Calculated properties

crystal  space group  system  theory  result
monoclinic Cd5S2Se3  C2  -  sX-LDA  theoretical band gap 1.4 eV
PtNi8  I4/mmm  -  PET-OMat-S (machine-learned potential)  formation energy 0.0 eV per atom
rhombohedral AgNiTe2  R-3m  Co-for-Ag substitution, 1 out of 7  r²SCAN+rVV10  substitution energy 1.0 eV
hexagonal HfTaB4(11-20)  P6/mmm  thickness t = 9.3 Å  r²SCAN  mean distance to the nearest neighbour 2.005 Å; distance between the film's outermost nuclei 7.919 Å; shortest distance between two atoms 1.768 Å